1. Cu2AgInTiSe4 (P-42m): HSE06 calculated smallest valence-to-conduction band gap at the same k-point 2.126 eV, hole effective mass (harmonic mean over directions) 1.029 m₀
2. cadmium mercury sulfide (Cd3HgS4) (No. 38), +1.5% biaxial strain in the (010) plane, other dimensions held: DD-PBE0 calculated smallest valence-to-conduction band gap at the same k-point 1.521 eV, median energy of optical excitations 5.984 eV
3. lutetium sulfide (Lu2S3) (No. 62), +2% uniaxial strain along [001], other dimensions held: HSEsol calculated smallest valence-to-conduction band gap at the same k-point 1.519 eV
4. intermetallic Ba3Mg2Cu2Bi4 (No. 164), -1% biaxial strain in the (0001) plane: r²SCAN calculated smallest valence-to-conduction band gap at the same k-point 0.223 eV